Simulation summary

Calculations on the (001) facet of ScHf₃Si₄ (space group Pm, No. 6) (Sc termination above Si and, on the other side, Hf termination above Si, Si, Hf and Hf) with r²SCAN yield a mean surface energy γ of 2.21 J/m2 and a mean direction-averaged surface stress (tensile positive) of 0.1 N/m.